Relaxed structures from a DFT study of Ti on C's site in C (Fd-3m)

They can include metastable forms and reference structures, such as a clean host or a free molecule. Learned potentials proposed many of the starting structures, and made any amorphous part.

A periodic cell (C215Ti), relaxed in HSE06:
216
Lattice="0 0 10.6793 0 -10.6793 0 10.6793 0 0" pbc="T T T"
C 2.069 -4.739 0.184
C 0.438 -10.241 0.442
C 4.005 -10.233 0.445
C 7.563 -10.233 0.445
C 2.216 -8.468 0.446
C 9.337 -8.461 0.443
C 0.435 -6.68 0.44
C 4.027 -6.697 0.423
C 7.564 -6.674 0.445
C 5.798 -4.886 0.446
C 9.34 -4.895 0.437
C 0.416 -3.086 0.424
C 4.01 -3.105 0.44
C 7.572 -3.108 0.442
C 2.225 -1.33 0.437
C 5.791 -1.327 0.443
C 9.337 -1.328 0.44
C 5.785 -8.455 0.454
C 3.113 -9.35 1.337
C 10.211 -9.37 1.335
C 6.676 -9.346 1.336
C 1.285 -7.635 1.346
C 4.89 -7.56 1.34
C 8.451 -7.569 1.334
C 6.681 -5.783 1.337
C 10.227 -5.794 1.325
C 1.299 -3.968 1.279
C 4.965 -3.955 1.346
C 8.458 -4.004 1.331
C 3.124 -2.217 1.325
C 6.7 -2.201 1.335
C 10.223 -2.213 1.326
C 1.334 -0.448 1.331
C 4.899 -0.442 1.334
C 8.452 -0.443 1.334
Ti 2.833 -5.503 1.617
C 2.224 -10.243 2.226
C 5.789 -10.235 2.227
C 9.335 -10.247 2.224
C 0.402 -8.504 2.222
C 4.004 -8.468 2.233
C 7.565 -8.458 2.227
C 5.798 -6.674 2.233
C 9.34 -6.683 2.225
C 0.437 -4.913 2.207
C 7.573 -4.893 2.226
C 2.243 -3.107 2.207
C 5.834 -3.071 2.222
C 9.348 -3.116 2.219
C 0.446 -1.339 2.219
C 4.013 -1.33 2.225
C 7.577 -1.325 2.224
C 2.069 -6.935 2.381
C 4.265 -4.739 2.381
C 1.327 -9.369 3.123
C 4.897 -9.351 3.118
C 8.452 -9.351 3.117
C 6.681 -7.567 3.118
C 10.218 -7.583 3.118
C 8.458 -5.788 3.115
C 6.699 -3.997 3.123
C 10.241 -4.011 3.109
C 1.341 -2.231 3.109
C 4.914 -2.208 3.118
C 8.463 -2.224 3.114
C 10.233 -0.453 3.114
C 3.118 -0.448 3.115
C 6.681 -0.442 3.117
C 3.104 -7.635 3.164
C 1.299 -5.84 3.151
C 4.965 -5.774 3.164
C 3.17 -3.968 3.151
C 0.442 -10.248 4.008
C 4.008 -10.241 4.011
C 7.566 -10.235 4.007
C 2.228 -8.504 4.048
C 5.787 -8.457 4.007
C 9.337 -8.464 4.009
C 0.416 -6.695 4.034
C 4.01 -6.68 4.014
C 7.572 -6.678 4.011
C 2.243 -4.913 4.012
C 5.834 -4.898 4.048
C 9.348 -4.9 4.004
C 0.453 -3.123 3.997
C 4.025 -3.086 4.034
C 7.578 -3.112 4.008
C 2.23 -1.339 4.004
C 5.795 -1.328 4.009
C 9.349 -1.339 4.003
C 3.115 -9.37 4.918
C 10.232 -9.352 4.897
C 6.676 -9.345 4.898
C 1.332 -7.583 4.911
C 4.899 -7.569 4.901
C 8.453 -7.57 4.899
C 3.124 -5.794 4.902
C 6.7 -5.784 4.918
C 10.223 -5.794 4.906
C 1.341 -4.011 4.888
C 4.914 -4.002 4.911
C 8.463 -4.005 4.896
C 3.124 -2.213 4.906
C 6.683 -2.223 4.897
C 10.239 -2.229 4.89
C 1.335 -0.453 4.896
C 4.9 -0.444 4.899
C 8.457 -0.447 4.895
C 2.226 -10.247 5.794
C 5.787 -10.233 5.788
C 9.344 -10.238 5.786
C 0.44 -8.464 5.792
C 4.006 -8.461 5.792
C 7.563 -8.456 5.788
C 2.225 -6.683 5.789
C 5.791 -6.676 5.792
C 9.337 -6.679 5.792
C 0.446 -4.9 5.781
C 4.013 -4.895 5.789
C 7.577 -4.896 5.794
C 2.23 -3.116 5.781
C 5.795 -3.11 5.792
C 9.349 -3.116 5.78
C 0.446 -1.339 5.78
C 4.009 -1.328 5.792
C 7.568 -1.334 5.786
C 1.333 -9.351 6.677
C 4.897 -9.344 6.68
C 8.453 -9.346 6.676
C 3.116 -7.569 6.678
C 6.674 -7.566 6.68
C 10.23 -7.57 6.676
C 1.334 -5.788 6.671
C 4.899 -5.786 6.678
C 8.452 -5.786 6.677
C 3.118 -4.004 6.671
C 6.681 -4.003 6.677
C 10.233 -4.005 6.666
C 1.335 -2.224 6.666
C 4.9 -2.22 6.676
C 8.457 -2.225 6.672
C 3.116 -0.443 6.677
C 6.676 -0.444 6.676
C 10.234 -0.447 6.672
C 0.443 -10.235 7.563
C 4.004 -10.233 7.566
C 7.563 -10.233 7.566
C 2.223 -8.458 7.564
C 5.783 -8.453 7.57
C 9.341 -8.456 7.566
C 0.438 -6.678 7.557
C 4.005 -6.674 7.565
C 7.563 -6.674 7.566
C 2.224 -4.893 7.556
C 5.789 -4.892 7.564
C 9.335 -4.896 7.552
C 0.442 -3.112 7.551
C 4.008 -3.108 7.557
C 7.566 -3.112 7.563
C 2.226 -1.325 7.552
C 5.787 -1.331 7.566
C 9.344 -1.334 7.561
C 1.331 -7.567 8.448
C 3.113 -5.783 8.449
C 10.211 -5.784 8.429
C 1.327 -3.997 8.43
C 4.897 -4.001 8.448
C 8.452 -4.003 8.448
C 3.115 -2.201 8.429
C 10.232 -2.223 8.446
C 1.333 -0.442 8.448
C 3.114 -9.346 8.453
C 6.672 -9.342 8.457
C 10.231 -9.345 8.453
C 4.891 -7.561 8.459
C 8.449 -7.566 8.455
C 6.676 -5.783 8.453
C 6.676 -2.222 8.453
C 4.897 -0.439 8.455
C 8.453 -0.444 8.453
C 2.223 -10.235 9.34
C 5.783 -10.229 9.346
C 9.341 -10.233 9.342
C 0.443 -8.457 9.342
C 3.995 -8.455 9.344
C 7.559 -8.453 9.346
C 2.216 -6.674 9.331
C 5.785 -6.665 9.344
C 9.337 -6.676 9.338
C 0.402 -4.898 9.295
C 4.004 -4.886 9.331
C 7.565 -4.892 9.34
C 2.228 -3.071 9.295
C 5.787 -3.112 9.342
C 9.337 -3.11 9.334
C 0.44 -1.328 9.334
C 4.006 -1.327 9.338
C 7.563 -1.331 9.342
C 1.331 -9.351 10.232
C 4.891 -9.34 10.238
C 8.449 -9.344 10.232
C 3.109 -7.56 10.239
C 6.67 -7.561 10.238
C 10.228 -7.569 10.23
C 1.285 -5.774 10.164
C 4.89 -5.779 10.239
C 8.451 -5.786 10.23
C 3.104 -3.955 10.164
C 6.681 -4.001 10.232
C 10.218 -4.002 10.215
C 1.332 -2.208 10.215
C 4.899 -2.219 10.23
C 8.453 -2.22 10.229
C 3.116 -0.442 10.23
C 6.674 -0.439 10.232
C 10.23 -0.444 10.229

A periodic cell (C215Ti, charge +1, net moment 1 μB), relaxed in HSE06:
216
Lattice="0 0 10.6793 0 -10.6793 0 10.6793 0 0" pbc="T T T"
C 4.134 -6.834 0.201
C 0.436 -10.244 0.442
C 4.003 -10.24 0.437
C 7.569 -10.24 0.441
C 2.214 -8.472 0.435
C 5.81 -8.48 0.426
C 9.336 -8.461 0.441
C 0.429 -6.684 0.442
C 7.569 -6.676 0.438
C 2.195 -4.867 0.416
C 5.795 -4.894 0.442
C 9.344 -4.895 0.444
C 4.008 -3.099 0.444
C 7.57 -3.11 0.444
C 2.223 -1.335 0.444
C 5.789 -1.328 0.442
C 9.344 -1.337 0.445
C 0.441 -3.112 0.451
C 3.104 -9.355 1.325
C 6.683 -9.354 1.328
C 10.209 -9.368 1.334
C 1.265 -7.619 1.334
C 4.919 -7.598 1.291
C 8.451 -7.566 1.332
C 6.684 -5.776 1.328
C 10.227 -5.788 1.335
C 1.333 -4.006 1.338
C 8.458 -4.001 1.335
C 4.938 -3.942 1.336
C 3.116 -2.217 1.337
C 6.696 -2.201 1.333
C 10.232 -2.223 1.336
C 1.33 -0.449 1.334
C 4.895 -0.441 1.332
C 8.455 -0.447 1.334
Ti 3.399 -6.001 1.619
C 2.216 -10.24 2.224
C 5.784 -10.231 2.221
C 9.332 -10.244 2.224
C 0.397 -8.498 2.221
C 3.988 -8.466 2.209
C 7.561 -8.454 2.22
C 5.795 -6.656 2.211
C 9.337 -6.677 2.226
C 0.43 -4.895 2.23
C 7.572 -4.887 2.227
C 2.223 -3.099 2.229
C 5.833 -3.061 2.238
C 9.344 -3.111 2.227
C 0.44 -1.334 2.226
C 4.006 -1.325 2.227
C 7.573 -1.323 2.227
C 1.98 -6.834 2.355
C 4.233 -4.585 2.454
C 1.317 -9.36 3.117
C 4.89 -9.341 3.111
C 8.447 -9.345 3.115
C 3.07 -7.598 3.14
C 6.67 -7.56 3.113
C 10.212 -7.574 3.121
C 8.453 -5.782 3.117
C 6.698 -3.984 3.124
C 10.228 -4.002 3.118
C 1.331 -2.218 3.119
C 4.906 -2.195 3.127
C 8.459 -2.217 3.118
C 3.111 -0.441 3.116
C 6.677 -0.436 3.116
C 10.228 -0.447 3.117
C 1.273 -5.796 3.15
C 4.94 -5.739 3.162
C 3.115 -3.942 3.159
C 0.436 -10.241 4.009
C 4 -10.231 4.005
C 7.562 -10.23 4.005
C 2.205 -8.48 4.031
C 9.332 -8.458 4.008
C 5.778 -8.448 3.999
C 0.402 -6.676 4.041
C 3.99 -6.656 4.017
C 7.563 -6.67 4.006
C 2.221 -4.894 4.016
C 5.827 -4.864 4.048
C 9.339 -4.892 4.011
C 0.442 -3.113 4.007
C 7.577 -3.102 4.014
C 2.221 -1.328 4.011
C 5.791 -1.317 4.012
C 9.345 -1.333 4.008
C 4.017 -3.061 4.054
C 3.107 -9.354 4.904
C 6.671 -9.34 4.892
C 10.227 -9.347 4.896
C 1.319 -7.568 4.909
C 4.892 -7.56 4.891
C 8.448 -7.565 4.896
C 3.107 -5.776 4.905
C 6.69 -5.779 4.911
C 10.213 -5.785 4.914
C 1.33 -4.001 4.9
C 4.903 -3.984 4.919
C 8.458 -3.999 4.901
C 3.111 -2.201 4.917
C 6.679 -2.216 4.9
C 10.234 -2.224 4.898
C 1.329 -0.446 4.899
C 4.895 -0.436 4.898
C 8.453 -0.442 4.896
C 2.22 -10.24 5.79
C 5.784 -10.23 5.783
C 9.341 -10.235 5.786
C 0.435 -8.459 5.791
C 3.999 -8.454 5.782
C 7.561 -8.454 5.782
C 2.217 -6.676 5.79
C 5.785 -6.67 5.784
C 9.334 -6.675 5.793
C 0.44 -4.895 5.791
C 4.006 -4.887 5.793
C 7.574 -4.889 5.795
C 2.223 -3.11 5.792
C 5.793 -3.102 5.798
C 9.347 -3.113 5.79
C 0.443 -1.336 5.788
C 4.006 -1.323 5.794
C 7.567 -1.33 5.788
C 1.329 -9.349 6.675
C 4.894 -9.345 6.668
C 8.452 -9.345 6.673
C 3.111 -7.566 6.672
C 6.675 -7.565 6.669
C 10.228 -7.567 6.677
C 1.331 -5.784 6.677
C 4.896 -5.782 6.674
C 8.457 -5.784 6.678
C 3.114 -4.001 6.679
C 6.68 -3.999 6.679
C 10.235 -4.003 6.68
C 1.332 -2.226 6.679
C 4.897 -2.217 6.68
C 8.456 -2.223 6.677
C 3.113 -0.447 6.676
C 6.675 -0.442 6.674
C 10.232 -0.447 6.676
C 0.442 -10.238 7.565
C 4.003 -10.244 7.553
C 7.565 -10.235 7.562
C 2.22 -8.461 7.557
C 5.787 -8.458 7.553
C 9.342 -8.457 7.563
C 0.44 -6.678 7.563
C 4.005 -6.677 7.558
C 7.572 -6.675 7.555
C 2.223 -4.895 7.565
C 5.79 -4.892 7.56
C 9.346 -4.895 7.567
C 0.446 -3.117 7.569
C 4.006 -3.111 7.565
C 7.569 -3.113 7.568
C 2.224 -1.337 7.565
C 5.787 -1.333 7.566
C 9.345 -1.336 7.566
C 3.113 -9.368 8.43
C 6.675 -9.347 8.448
C 1.329 -7.569 8.447
C 4.899 -7.574 8.433
C 8.456 -7.567 8.449
C 3.114 -5.788 8.448
C 6.693 -5.785 8.435
C 4.897 -4.003 8.449
C 4.896 -0.447 8.449
C 10.232 -9.349 8.453
C 10.232 -5.787 8.453
C 1.336 -4.008 8.458
C 8.459 -4.003 8.456
C 3.115 -2.223 8.453
C 6.677 -2.224 8.455
C 10.235 -2.228 8.456
C 1.332 -0.451 8.453
C 8.455 -0.447 8.453
C 2.221 -10.244 9.337
C 5.788 -10.241 9.336
C 9.344 -10.238 9.342
C 0.44 -8.459 9.341
C 4 -8.498 9.297
C 7.57 -8.459 9.336
C 2.221 -6.684 9.33
C 5.82 -6.676 9.303
C 9.342 -6.678 9.34
C 0.442 -4.903 9.342
C 4.009 -4.895 9.331
C 7.57 -4.895 9.34
C 2.23 -3.112 9.341
C 5.785 -3.113 9.343
C 9.348 -3.117 9.346
C 0.444 -1.34 9.345
C 4.005 -1.334 9.341
C 7.567 -1.336 9.343
C 1.327 -9.355 10.227
C 4.896 -9.36 10.218
C 8.454 -9.349 10.229
C 3.113 -7.619 10.166
C 6.687 -7.568 10.219
C 10.226 -7.569 10.23
C 1.335 -5.792 10.236
C 4.929 -5.796 10.174
C 8.456 -5.784 10.231
C 3.117 -4.006 10.233
C 6.678 -4.001 10.23
C 10.237 -4.008 10.237
C 1.336 -2.228 10.236
C 4.898 -2.218 10.232
C 8.458 -2.226 10.233
C 10.232 -0.451 10.232
C 3.113 -0.449 10.23
C 6.678 -0.446 10.23

A periodic cell (C215Ti), relaxed in HSE06:
216
Lattice="0 0 10.6793 0 -10.6793 0 10.6793 0 0" pbc="T T T"
C 4.161 -6.83 0.184
C 0.44 -10.241 0.443
C 4.006 -10.239 0.436
C 7.573 -10.241 0.44
C 2.221 -8.464 0.439
C 5.815 -8.483 0.424
C 9.338 -8.46 0.441
C 0.433 -6.682 0.445
C 7.57 -6.674 0.436
C 2.204 -4.872 0.422
C 5.795 -4.889 0.439
C 9.346 -4.894 0.444
C 4.014 -3.101 0.445
C 7.573 -3.108 0.443
C 2.226 -1.335 0.444
C 5.792 -1.327 0.441
C 9.347 -1.336 0.445
C 0.445 -3.113 0.454
C 3.106 -9.352 1.325
C 6.687 -9.355 1.325
C 10.21 -9.367 1.334
C 1.266 -7.613 1.345
C 4.932 -7.6 1.279
C 8.452 -7.565 1.331
C 6.683 -5.774 1.325
C 10.229 -5.786 1.336
C 1.341 -4.009 1.34
C 8.459 -4 1.333
C 4.945 -3.934 1.345
C 3.118 -2.218 1.336
C 6.699 -2.199 1.334
C 10.234 -2.223 1.335
C 1.332 -0.448 1.333
C 4.896 -0.441 1.331
C 8.458 -0.447 1.333
Ti 3.398 -6.066 1.616
C 2.218 -10.239 2.224
C 5.785 -10.23 2.219
C 9.333 -10.243 2.223
C 0.396 -8.497 2.221
C 3.988 -8.462 2.206
C 7.562 -8.453 2.219
C 5.793 -6.656 2.206
C 9.337 -6.675 2.226
C 0.433 -4.895 2.233
C 7.57 -4.886 2.224
C 2.226 -3.101 2.233
C 5.829 -3.065 2.221
C 9.345 -3.11 2.226
C 0.442 -1.334 2.226
C 4.007 -1.326 2.226
C 7.575 -1.322 2.223
C 1.965 -6.83 2.38
C 4.161 -4.633 2.38
C 1.317 -9.36 3.117
C 4.89 -9.337 3.108
C 8.447 -9.345 3.114
C 6.669 -7.558 3.108
C 10.211 -7.572 3.122
C 8.452 -5.781 3.115
C 6.692 -3.985 3.117
C 10.229 -4.002 3.118
C 1.333 -2.218 3.118
C 4.904 -2.2 3.122
C 8.458 -2.218 3.116
C 3.112 -0.441 3.115
C 6.676 -0.436 3.114
C 10.229 -0.447 3.116
C 3.06 -7.6 3.151
C 1.266 -5.795 3.164
C 4.932 -5.728 3.151
C 3.127 -3.934 3.164
C 0.436 -10.241 4.009
C 4 -10.23 4.003
C 7.561 -10.229 4.003
C 2.205 -8.483 4.033
C 9.332 -8.457 4.007
C 5.778 -8.446 3.996
C 0.396 -6.671 4.047
C 3.988 -6.656 4.012
C 7.562 -6.668 4.003
C 2.221 -4.889 4.014
C 5.815 -4.873 4.033
C 9.338 -4.891 4.011
C 0.443 -3.112 4.006
C 4.003 -3.065 4.047
C 7.573 -3.104 4.009
C 2.223 -1.327 4.011
C 5.789 -1.321 4.007
C 9.344 -1.333 4.007
C 3.107 -9.355 4.905
C 6.671 -9.339 4.889
C 10.227 -9.346 4.896
C 1.317 -7.567 4.911
C 4.89 -7.558 4.888
C 8.447 -7.564 4.895
C 3.106 -5.774 4.902
C 6.687 -5.775 4.905
C 10.21 -5.784 4.917
C 1.332 -4 4.9
C 4.899 -3.985 4.911
C 8.457 -3.998 4.899
C 3.116 -2.199 4.917
C 6.678 -2.216 4.896
C 10.234 -2.223 4.897
C 1.33 -0.446 4.899
C 4.895 -0.436 4.895
C 8.453 -0.442 4.894
C 2.221 -10.241 5.791
C 5.784 -10.229 5.78
C 9.342 -10.235 5.785
C 0.436 -8.459 5.791
C 4 -8.453 5.78
C 7.561 -8.453 5.78
C 2.218 -6.674 5.789
C 5.785 -6.668 5.78
C 9.333 -6.673 5.793
C 0.44 -4.893 5.791
C 4.006 -4.886 5.789
C 7.573 -4.889 5.791
C 2.224 -3.108 5.791
C 5.79 -3.104 5.791
C 9.347 -3.112 5.788
C 0.444 -1.336 5.788
C 4.004 -1.322 5.793
C 7.566 -1.331 5.785
C 1.33 -9.348 6.675
C 4.895 -9.345 6.666
C 8.453 -9.344 6.672
C 3.112 -7.565 6.671
C 6.676 -7.564 6.666
C 10.229 -7.566 6.677
C 1.332 -5.783 6.677
C 4.896 -5.781 6.671
C 8.458 -5.783 6.676
C 3.115 -4 6.677
C 6.68 -3.998 6.675
C 10.236 -4.002 6.679
C 1.334 -2.225 6.679
C 4.897 -2.218 6.677
C 8.457 -2.222 6.675
C 3.115 -0.447 6.676
C 6.676 -0.442 6.672
C 10.233 -0.446 6.675
C 0.444 -10.238 7.565
C 4.004 -10.243 7.551
C 7.566 -10.235 7.56
C 2.223 -8.46 7.557
C 5.789 -8.457 7.55
C 9.344 -8.456 7.563
C 0.442 -6.676 7.563
C 4.007 -6.675 7.555
C 7.575 -6.673 7.551
C 2.226 -4.894 7.565
C 5.792 -4.891 7.557
C 9.347 -4.894 7.566
C 0.448 -3.116 7.569
C 4.008 -3.11 7.563
C 7.569 -3.112 7.565
C 2.226 -1.336 7.566
C 5.788 -1.333 7.563
C 9.347 -1.336 7.565
C 3.116 -9.367 8.428
C 6.678 -9.346 8.446
C 1.333 -7.567 8.448
C 4.904 -7.572 8.43
C 8.458 -7.566 8.447
C 3.118 -5.786 8.448
C 6.699 -5.784 8.428
C 4.899 -4.002 8.448
C 4.897 -0.447 8.447
C 10.234 -9.347 8.453
C 10.234 -5.785 8.453
C 1.339 -4.007 8.459
C 8.461 -4.002 8.454
C 3.117 -2.223 8.453
C 6.679 -2.223 8.453
C 10.238 -2.227 8.456
C 1.334 -0.45 8.454
C 8.457 -0.446 8.452
C 2.224 -10.241 9.337
C 5.79 -10.241 9.334
C 9.347 -10.238 9.342
C 0.443 -8.456 9.341
C 4.003 -8.497 9.294
C 7.573 -8.459 9.334
C 2.226 -6.682 9.331
C 5.829 -6.671 9.294
C 9.345 -6.676 9.34
C 0.445 -4.904 9.343
C 4.014 -4.895 9.331
C 7.573 -4.893 9.337
C 2.235 -3.113 9.343
C 5.788 -3.112 9.341
C 9.351 -3.116 9.345
C 0.448 -1.34 9.345
C 4.008 -1.333 9.34
C 7.569 -1.336 9.342
C 4.899 -9.36 10.215
C 1.332 -9.35 10.229
C 8.457 -9.348 10.228
C 3.127 -7.613 10.164
C 6.692 -7.567 10.215
C 10.229 -7.567 10.231
C 1.341 -5.789 10.238
C 4.945 -5.795 10.163
C 8.459 -5.783 10.23
C 3.121 -4.009 10.238
C 6.682 -4 10.229
C 10.24 -4.007 10.237
C 1.339 -2.229 10.237
C 4.899 -2.218 10.231
C 8.461 -2.225 10.232
C 3.115 -0.448 10.23
C 6.68 -0.446 10.228
C 10.236 -0.45 10.232
